Simulation summary

Formula; Symmetry; Case; Functional; Result
YWB4; Pbam; zirconium substitutional on yttrium, substituted fraction x = 1/8; r2SCAN; theoretical gap between filled and empty levels 0.000 eV
NbS2Br2; C2/m; -; LDA; theoretical smallest direct gap 1.392 eV